Simulation summary

With DFT-r2SCAN, we obtain for Ti₃Au₂C₂ (R-3m, no. 166) a formation energy per atom of -0.77 eV per atom.

Calculations on K₃Bi₃HfS₈ (R-3m, no. 166) with r2SCAN+rVV10 yield a formation energy per atom of -1.09 eV per atom.